Calculated properties

ordered Hf0.5Zr0.5Se2 (P2_1/m), -3% axial strain along [100] at fixed cross-section; DFT-PBE; direction-averaged hole mass mh (harmonic mean) 0.279 m_e; strain energy Es 7.935 meV per atom; uniaxial stress (tension positive) -3.550 GPa
orthorhombic NaH2N, +3% uniaxial strain parallel to [001]; PBEsol+D3(BJ); direction-averaged hole mass mh (harmonic mean) 2.696 m_e; strain energy Es 0.581 meV per atom; uniaxial stress (tension positive) 0.627 GPa
KAuMnS2 (I-4m2); PW91 (remark: not the ground state); direction-averaged hole mass mh (harmonic mean) 1.629 m_e; maximum site-projected spin moment 4.258 μB
SnGeSiS6 (Cc), under biaxial strain of -3% in the (001) plane, other dimensions fixed; DFT (r2SCAN) (remark: doubtful); direction-averaged hole mass mh (harmonic mean) 1.062 m_e